Relaxed structures from a DFT study of SiCl4 adsorbed on Ni/Si-terminated NiSi(111) precovered with 6.9 Cl per nm²

They can include metastable forms and reference structures, such as a clean host or a free molecule. Learned potentials proposed many of the starting structures, and made any amorphous part.

A slab (Cl12Ni42Si49), relaxed in rev-vdW-DF2 with the first 51 atoms held:
103
Lattice="12.2077 0 0 -3.6401 9.4845 0 0 0 27.5" pbc="T T F"
Si 10.925 0.632 6
Si 5.643 3.794 6
Si 0.36 6.955 6
Ni 10.224 2.833 6.214
Ni 4.942 5.995 6.214
Ni -0.341 9.156 6.214
Si 5.426 0.475 6.349
Si 0.144 3.637 6.349
Si 7.069 6.798 6.349
Si 1.746 1.488 6.425
Si 8.671 4.65 6.425
Si 3.389 7.811 6.425
Ni 3.874 2.291 6.56
Ni -1.409 5.453 6.56
Ni 5.516 8.614 6.56
Si 8.455 1.331 6.774
Si 3.172 4.492 6.774
Si -2.11 7.654 6.774
Ni 6.365 2.25 7.511
Ni 1.083 5.412 7.511
Ni 8.008 8.573 7.511
Ni -0.119 1.743 7.78
Ni 6.806 4.905 7.78
Ni 1.523 8.066 7.78
Si 9.998 2.662 8.517
Si 4.716 5.824 8.517
Si -0.567 8.985 8.517
Ni 2.372 1.702 8.731
Ni 9.297 4.863 8.731
Ni 4.015 8.025 8.731
Si 6.102 0.357 8.942
Si 4.499 2.505 8.866
Si 0.82 3.518 8.942
Si -0.783 5.667 8.866
Si 7.745 6.68 8.942
Si 6.142 8.828 8.866
Ni 8.229 1.16 9.077
Ni 2.947 4.321 9.077
Ni -2.336 7.483 9.077
Si 0.603 0.2 9.291
Si 7.528 3.361 9.291
Si 2.246 6.522 9.291
Ni 10.721 1.119 10.028
Ni 5.438 4.28 10.028
Ni 0.156 7.441 10.028
Ni 4.236 0.612 10.296
Ni -1.046 3.773 10.296
Ni 5.879 6.934 10.296
Si 2.147 1.531 11.033
Si 9.072 4.692 11.033
Si 3.789 7.854 11.033
Ni 6.722 0.6 11.228
Ni 1.443 3.755 11.217
Ni 8.36 6.925 11.236
Si 8.851 1.388 11.414
Si 5.149 2.4 11.407
Si 3.57 4.549 11.406
Si -0.117 5.557 11.416
Si -1.705 7.703 11.424
Si 6.798 8.728 11.397
Ni 0.396 0.058 11.615
Ni 7.309 3.205 11.577
Ni 2.028 6.379 11.592
Si -0.321 2.244 11.766
Si 6.598 5.401 11.77
Si 1.321 8.572 11.774
Ni 4.417 6.268 12.744
Ni -0.82 9.477 12.652
Ni 3.292 2.627 12.848
Ni 9.706 3.088 12.782
Ni -2.002 5.74 12.82
Ni 4.94 8.943 12.845
Si 6.585 0.343 13.567
Ni 5.739 2.492 13.581
Si 1.317 3.544 13.568
Ni 0.424 5.683 13.615
Si 8.194 6.595 13.57
Ni 7.4 8.783 13.562
Ni -0.406 1.834 13.917
Ni 6.413 5.015 13.917
Ni 1.143 8.192 13.932
Si 7.813 3.149 14.007
Si 2.527 6.243 13.99
Si -1.061 7.488 13.996
Si 9.589 1.086 14.133
Si -2.7 9.271 14.074
Si 4.226 4.251 14.183
Si 4.191 0.965 14.259
Si -1.067 4.096 14.27
Si 5.835 7.287 14.266
Cl 2.349 7.408 15.848
Cl 0.691 1.048 15.864
Cl 7.563 4.197 15.914
Cl 9.201 1.157 16.203
Cl 3.997 0.887 16.331
Cl -1.214 4.27 16.336
Cl 3.828 4.253 16.257
Cl 5.661 7.295 16.332
Cl 9.051 7.245 17.41
Cl -0.001 7.14 18.456
Si -1.9 7.669 18.96
Cl 1.669 0.178 19.363
Cl -2.494 6.615 20.596

A slab (Cl12Ni42Si49), relaxed in rev-vdW-DF2 with the first 51 atoms held:
103
Lattice="12.2077 0 0 -3.6401 9.4845 0 0 0 27.5" pbc="T T F"
Si 10.925 0.632 6
Si 5.643 3.794 6
Si 0.36 6.955 6
Ni 10.224 2.833 6.214
Ni 4.942 5.995 6.214
Ni -0.341 9.156 6.214
Si 5.426 0.475 6.349
Si 0.144 3.637 6.349
Si 7.069 6.798 6.349
Si 1.746 1.488 6.425
Si 8.671 4.65 6.425
Si 3.389 7.811 6.425
Ni 3.874 2.291 6.56
Ni -1.409 5.453 6.56
Ni 5.516 8.614 6.56
Si 8.455 1.331 6.774
Si 3.172 4.492 6.774
Si -2.11 7.654 6.774
Ni 6.365 2.25 7.511
Ni 1.083 5.412 7.511
Ni 8.008 8.573 7.511
Ni -0.119 1.743 7.78
Ni 6.806 4.905 7.78
Ni 1.523 8.066 7.78
Si 9.998 2.662 8.517
Si 4.716 5.824 8.517
Si -0.567 8.985 8.517
Ni 2.372 1.702 8.731
Ni 9.297 4.863 8.731
Ni 4.015 8.025 8.731
Si 6.102 0.357 8.942
Si 4.499 2.505 8.866
Si 0.82 3.518 8.942
Si -0.783 5.667 8.866
Si 7.745 6.68 8.942
Si 6.142 8.828 8.866
Ni 8.229 1.16 9.077
Ni 2.947 4.321 9.077
Ni -2.336 7.483 9.077
Si 0.603 0.2 9.291
Si 7.528 3.361 9.291
Si 2.246 6.522 9.291
Ni 10.721 1.119 10.028
Ni 5.438 4.28 10.028
Ni 0.156 7.441 10.028
Ni 4.236 0.612 10.296
Ni -1.046 3.773 10.296
Ni 5.879 6.934 10.296
Si 2.147 1.531 11.033
Si 9.072 4.692 11.033
Si 3.789 7.854 11.033
Ni 1.442 3.745 11.187
Ni 8.366 6.93 11.225
Ni 6.703 0.589 11.275
Si 8.849 1.392 11.417
Si 5.158 2.399 11.395
Si 3.574 4.529 11.418
Si -1.705 7.701 11.42
Si 6.796 8.729 11.402
Si -0.121 5.555 11.456
Ni 2.037 6.324 11.538
Ni 0.389 0.049 11.577
Ni 7.32 3.21 11.573
Si -0.316 2.248 11.764
Si 6.626 5.409 11.763
Si 1.313 8.535 11.778
Ni 4.443 6.254 12.725
Ni 3.286 2.625 12.83
Ni 9.697 3.11 12.783
Ni 4.944 8.951 12.833
Ni -0.876 9.432 12.756
Ni -1.99 5.788 12.86
Si 1.289 3.533 13.534
Si 6.556 0.24 13.642
Ni 5.772 2.458 13.554
Ni 0.501 5.722 13.642
Si 8.215 6.663 13.568
Ni 7.378 8.819 13.583
Ni -0.486 1.9 13.909
Ni 6.445 5.053 13.918
Si 2.551 6.611 13.87
Si 0.875 0.01 13.996
Si 7.813 3.176 14.015
Ni 1.082 8.256 13.952
Si 4.294 4.244 14.093
Si 9.55 1.101 14.151
Si -1.057 7.418 14.193
Si 4.183 1.013 14.263
Si -1.064 4.165 14.284
Si 5.81 7.307 14.275
Cl 0.658 1.154 15.865
Cl 7.539 4.268 15.913
Cl 3.71 4.35 16.108
Cl 9.127 1.176 16.213
Cl -1.601 7.512 16.233
Cl 4.029 0.965 16.331
Cl 5.452 7.334 16.315
Cl -1.22 4.185 16.352
Cl 1.726 6.829 17.607
Cl 6.769 0.138 18.738
Si 1.863 8.096 19.197
Cl 0.017 8.838 19.633
Cl 2.583 7.075 20.804

A slab (Cl12Ni42Si49), relaxed in rev-vdW-DF2 with the first 51 atoms held:
103
Lattice="12.2077 0 0 -3.6401 9.4845 0 0 0 27.5" pbc="T T F"
Si 10.925 0.632 6
Si 5.643 3.794 6
Si 0.36 6.955 6
Ni 10.224 2.833 6.214
Ni 4.942 5.995 6.214
Ni -0.341 9.156 6.214
Si 5.426 0.475 6.349
Si 0.144 3.637 6.349
Si 7.069 6.798 6.349
Si 1.746 1.488 6.425
Si 8.671 4.65 6.425
Si 3.389 7.811 6.425
Ni 3.874 2.291 6.56
Ni -1.409 5.453 6.56
Ni 5.516 8.614 6.56
Si 8.455 1.331 6.774
Si 3.172 4.492 6.774
Si -2.11 7.654 6.774
Ni 6.365 2.25 7.511
Ni 1.083 5.412 7.511
Ni 8.008 8.573 7.511
Ni -0.119 1.743 7.78
Ni 6.806 4.905 7.78
Ni 1.523 8.066 7.78
Si 9.998 2.662 8.517
Si 4.716 5.824 8.517
Si -0.567 8.985 8.517
Ni 2.372 1.702 8.731
Ni 9.297 4.863 8.731
Ni 4.015 8.025 8.731
Si 6.102 0.357 8.942
Si 4.499 2.505 8.866
Si 0.82 3.518 8.942
Si -0.783 5.667 8.866
Si 7.745 6.68 8.942
Si 6.142 8.828 8.866
Ni 8.229 1.16 9.077
Ni 2.947 4.321 9.077
Ni -2.336 7.483 9.077
Si 0.603 0.2 9.291
Si 7.528 3.361 9.291
Si 2.246 6.522 9.291
Ni 10.721 1.119 10.028
Ni 5.438 4.28 10.028
Ni 0.156 7.441 10.028
Ni 4.236 0.612 10.296
Ni -1.046 3.773 10.296
Ni 5.879 6.934 10.296
Si 2.147 1.531 11.033
Si 9.072 4.692 11.033
Si 3.789 7.854 11.033
Ni 1.442 3.745 11.187
Ni 8.366 6.93 11.225
Ni 6.704 0.589 11.275
Si 8.85 1.392 11.417
Si 5.158 2.399 11.395
Si 3.574 4.529 11.418
Si -1.705 7.701 11.42
Si 6.796 8.729 11.402
Si -0.121 5.555 11.456
Ni 2.038 6.324 11.538
Ni 0.389 0.048 11.577
Ni 7.32 3.21 11.573
Si -0.315 2.248 11.764
Si 6.626 5.409 11.763
Si 1.313 8.535 11.778
Ni 4.444 6.253 12.725
Ni 3.286 2.625 12.83
Ni 9.698 3.11 12.783
Ni 4.945 8.951 12.833
Ni -0.876 9.432 12.756
Ni -1.989 5.788 12.86
Si 1.289 3.533 13.534
Si 6.556 0.239 13.642
Ni 5.773 2.458 13.554
Ni 0.501 5.722 13.642
Si 8.215 6.663 13.567
Ni 7.379 8.819 13.582
Ni -0.486 1.901 13.908
Ni 6.446 5.053 13.918
Si 2.552 6.61 13.871
Si 0.876 0.012 13.996
Si 7.814 3.176 14.015
Ni 1.082 8.255 13.952
Si 9.551 1.102 14.15
Si 4.295 4.243 14.092
Si -1.057 7.418 14.193
Si 4.183 1.012 14.264
Si -1.064 4.165 14.284
Si 5.81 7.307 14.275
Cl 0.659 1.156 15.865
Cl 7.54 4.268 15.913
Cl 3.714 4.346 16.108
Cl 9.133 1.177 16.213
Cl -1.606 7.513 16.23
Cl 4.03 0.96 16.332
Cl 5.451 7.334 16.315
Cl -1.219 4.186 16.352
Cl 1.693 6.785 17.603
Cl 6.797 0.079 18.69
Si 1.881 8.056 19.184
Cl 0.056 8.827 19.655
Cl 2.624 7.033 20.779

A slab (Cl12Ni42Si49), relaxed in rev-vdW-DF2 with the first 51 atoms held:
103
Lattice="12.2077 0 0 -3.6401 9.4845 0 0 0 27.5" pbc="T T F"
Si 10.925 0.632 6
Si 5.643 3.794 6
Si 0.36 6.955 6
Ni 10.224 2.833 6.214
Ni 4.942 5.995 6.214
Ni -0.341 9.156 6.214
Si 5.426 0.475 6.349
Si 0.144 3.637 6.349
Si 7.069 6.798 6.349
Si 1.746 1.488 6.425
Si 8.671 4.65 6.425
Si 3.389 7.811 6.425
Ni 3.874 2.291 6.56
Ni -1.409 5.453 6.56
Ni 5.516 8.614 6.56
Si 8.455 1.331 6.774
Si 3.172 4.492 6.774
Si -2.11 7.654 6.774
Ni 6.365 2.25 7.511
Ni 1.083 5.412 7.511
Ni 8.008 8.573 7.511
Ni -0.119 1.743 7.78
Ni 6.806 4.905 7.78
Ni 1.523 8.066 7.78
Si 9.998 2.662 8.517
Si 4.716 5.824 8.517
Si -0.567 8.985 8.517
Ni 2.372 1.702 8.731
Ni 9.297 4.863 8.731
Ni 4.015 8.025 8.731
Si 6.102 0.357 8.942
Si 4.499 2.505 8.866
Si 0.82 3.518 8.942
Si -0.783 5.667 8.866
Si 7.745 6.68 8.942
Si 6.142 8.828 8.866
Ni 8.229 1.16 9.077
Ni 2.947 4.321 9.077
Ni -2.336 7.483 9.077
Si 0.603 0.2 9.291
Si 7.528 3.361 9.291
Si 2.246 6.522 9.291
Ni 10.721 1.119 10.028
Ni 5.438 4.28 10.028
Ni 0.156 7.441 10.028
Ni 4.236 0.612 10.296
Ni -1.046 3.773 10.296
Ni 5.879 6.934 10.296
Si 2.147 1.531 11.033
Si 9.072 4.692 11.033
Si 3.789 7.854 11.033
Ni 1.441 3.745 11.189
Ni 8.367 6.931 11.223
Ni 6.704 0.59 11.273
Si 8.85 1.391 11.417
Si 5.158 2.399 11.395
Si 3.573 4.527 11.419
Si -1.704 7.704 11.421
Si 6.798 8.728 11.404
Si -0.121 5.555 11.456
Ni 2.038 6.324 11.539
Ni 0.39 0.047 11.575
Ni 7.32 3.21 11.574
Si -0.316 2.247 11.767
Si 6.628 5.41 11.761
Si 1.313 8.536 11.776
Ni 4.444 6.253 12.724
Ni 3.286 2.622 12.832
Ni 9.695 3.11 12.781
Ni 4.945 8.951 12.833
Ni -0.876 9.432 12.763
Ni -1.99 5.79 12.857
Si 1.286 3.527 13.537
Si 6.556 0.238 13.637
Ni 5.772 2.456 13.553
Ni 0.502 5.718 13.641
Si 8.216 6.667 13.566
Ni 7.381 8.823 13.586
Ni -0.495 1.903 13.913
Ni 6.45 5.052 13.914
Si 2.552 6.607 13.874
Ni 1.085 8.254 13.949
Si 0.875 0.028 13.998
Si 7.813 3.171 14.015
Si 4.3 4.244 14.085
Si 9.545 1.099 14.16
Si -1.053 7.418 14.186
Si 4.186 1.011 14.272
Si -1.071 4.168 14.282
Si 5.813 7.305 14.272
Cl 0.662 1.165 15.875
Cl 7.534 4.271 15.908
Cl 3.713 4.356 16.096
Cl 9.1 1.168 16.22
Cl -1.595 7.515 16.224
Cl 4.055 0.956 16.344
Cl -1.25 4.186 16.346
Cl 5.46 7.327 16.314
Cl 1.823 7.078 17.7
Cl 1.518 3.961 18.854
Si 1.207 5.931 19.268
Cl -0.776 6.245 19.605
Cl 2.27 6.447 20.925

A slab (Cl12Ni42Si49), relaxed in rev-vdW-DF2 with the first 51 atoms held:
103
Lattice="12.2077 0 0 -3.6401 9.4845 0 0 0 27.5" pbc="T T F"
Si 10.925 0.632 6
Si 5.643 3.794 6
Si 0.36 6.955 6
Ni 10.224 2.833 6.214
Ni 4.942 5.995 6.214
Ni -0.341 9.156 6.214
Si 5.426 0.475 6.349
Si 0.144 3.637 6.349
Si 7.069 6.798 6.349
Si 1.746 1.488 6.425
Si 8.671 4.65 6.425
Si 3.389 7.811 6.425
Ni 3.874 2.291 6.56
Ni -1.409 5.453 6.56
Ni 5.516 8.614 6.56
Si 8.455 1.331 6.774
Si 3.172 4.492 6.774
Si -2.11 7.654 6.774
Ni 6.365 2.25 7.511
Ni 1.083 5.412 7.511
Ni 8.008 8.573 7.511
Ni -0.119 1.743 7.78
Ni 6.806 4.905 7.78
Ni 1.523 8.066 7.78
Si 9.998 2.662 8.517
Si 4.716 5.824 8.517
Si -0.567 8.985 8.517
Ni 2.372 1.702 8.731
Ni 9.297 4.863 8.731
Ni 4.015 8.025 8.731
Si 6.102 0.357 8.942
Si 4.499 2.505 8.866
Si 0.82 3.518 8.942
Si -0.783 5.667 8.866
Si 7.745 6.68 8.942
Si 6.142 8.828 8.866
Ni 8.229 1.16 9.077
Ni 2.947 4.321 9.077
Ni -2.336 7.483 9.077
Si 0.603 0.2 9.291
Si 7.528 3.361 9.291
Si 2.246 6.522 9.291
Ni 10.721 1.119 10.028
Ni 5.438 4.28 10.028
Ni 0.156 7.441 10.028
Ni 4.236 0.612 10.296
Ni -1.046 3.773 10.296
Ni 5.879 6.934 10.296
Si 2.147 1.531 11.033
Si 9.072 4.692 11.033
Si 3.789 7.854 11.033
Ni 6.717 0.602 11.236
Ni 1.44 3.762 11.229
Ni 8.37 6.916 11.216
Si 8.86 1.38 11.422
Si 5.156 2.405 11.396
Si 3.569 4.549 11.416
Si -0.132 5.561 11.406
Si -1.711 7.712 11.409
Si 6.81 8.718 11.415
Ni 0.387 0.055 11.59
Ni 7.321 3.219 11.614
Ni 2.028 6.366 11.574
Si -0.32 2.248 11.774
Si 6.607 5.406 11.765
Si 1.315 8.562 11.77
Ni 9.744 3.155 12.652
Ni 3.299 2.617 12.843
Ni -1.987 5.786 12.847
Ni 4.423 6.248 12.784
Ni 4.924 8.898 12.82
Ni -0.87 9.428 12.756
Si 6.551 0.27 13.57
Ni 5.759 2.458 13.561
Si 1.303 3.495 13.569
Ni 0.464 5.651 13.579
Si 8.247 6.705 13.568
Ni 7.352 8.842 13.612
Ni -0.498 1.869 13.931
Ni 6.525 4.991 13.916
Ni 1.129 8.181 13.918
Si 9.507 1.165 13.985
Si 2.532 6.327 14.007
Si -2.759 9.419 14.001
Si 7.865 2.946 14.077
Si 4.313 4.245 14.123
Si -1.052 7.409 14.18
Si 4.193 0.967 14.272
Si -1.087 4.127 14.256
Si 5.865 7.253 14.269
Cl 0.667 1.059 15.88
Cl 7.618 4.204 15.871
Cl 2.286 7.373 15.917
Cl 3.895 4.33 16.186
Cl 4.023 0.981 16.337
Cl -1.282 4.045 16.326
Cl -1.45 7.412 16.252
Cl 5.727 7.421 16.336
Cl 7.72 0.864 17.4
Si 7.482 1.922 19.131
Cl 5.749 2.983 19.059
Cl 9.051 3.196 19.365
Cl 7.423 0.613 20.687
